DFT results

Task: estimate the PET-OMat-S (machine-learned potential) result for Cd2GeSiBi4 (I-4) (at 3 GPa).
Answer: cell volume per atom 33.3 Å³ per atom

Q: What does HSE12s give for GeNb₃C₃Sn (Pmm2, No. 25)?
A: The electronic DOS in a window of about ±0.2 eV centered on the Fermi energy is 0.384 states/eV per atom.

Task: estimate the r²SCAN+D3(BJ) result for PtN2O2 (R-3m) (+4.5% biaxial strain in the (0001) plane).
Answer: strain energy 39.60 meV per atom and average in-plane normal stress (+ tensile, − compressive) 10.35 GPa

Q: What does rSCAN give for In (indium metal) (Cmcm, No. 63) (remark: doubtful: it includes the strain energy of another functional's geometry)?
A: The energy relative to the I4/mmm phase is 7.60 meV per atom.

Task: estimate the DSH result for GaO (gallium(II) oxide) (Immm, No. 71).
Answer: calculated energy gap 3.88 eV

Task: estimate the DD-r²SCANH result for Li₂NaKS₂ (P4mm, No. 99).
Answer: calculated energy gap 4.78 eV

Q: What does GGA-PBEsol give for Sc₂Sr₃O₆ (I4/mmm, No. 139) ((001)-plane biaxial strain: -1.2%)?
A: The lowest optical-branch frequency at the BZ center (negative for an imaginary mode) is 70.76 cm^-1, the mean high-frequency relative permittivity is 4.106, the long-wavelength refractive index n_∞ averaged over polarisation directions is 2.026 and the birefringence (n_e − n_o) is -0.017.

Task: estimate the r²SCAN result for Ru₃Nb (P6₃/mmc, No. 194) (keeping the VRu₃ lattice).
Answer: electronic DOS in a window of about ±0.2 eV centered on the Fermi energy 1.153 states/eV per atom

Q: What does r²SCAN give for Ti6NbV2Zn3 (Cmmm)?
A: The calculated energy gap is 0.00 eV.

Q: What does vdW-DF3-opt2 give for TeS₂ (tellurium disulfide) (R3̄m, No. 166)?
A: The cell volume per atom is 24.8 Å³ per atom.

Q: What does r²SCAN give for WTiSi2 (Imm2)?
A: The cell volume per atom is 14.6 Å³ per atom.

Q: What does N12 give for Zr₂CuAs₃ (P4̄m2, No. 115)?
A: The lowest optical-branch frequency at the BZ center (negative for an imaginary mode) is 72.13 cm^-1.

Q: What does GGA-PBEsol give for AlIn₂P₃ (Cmc2₁, No. 36) (remark: without LO-TO splitting)?
A: The highest phonon wavenumber at q = 0 (without LO–TO splitting) is 424 cm^-1.

Task: estimate the LDA result for LiRbO (F4̄3m, No. 216) (remark: doubtful).
Answer: hole conductivity effective mass (directional harmonic mean) 2.679 m_e

Q: What does r²SCAN give for In₄GaAs₅ (Cm, No. 8)?
A: The crystallographic density D_x is 5.502 g cm⁻³, the avg. NN distance r_NN is 2.570 angstrom, the cell length a is 14.11 angstrom, the lattice constant b is 4.252 angstrom, the unit-cell parameter c is 10.43 angstrom and the lattice angle β of the conventional cell is 119.4 degrees.

Task: estimate the SOGGA result for Pd₂HfLu (Pm, No. 6).
Answer: cell volume per atom 18.8 Å³ per atom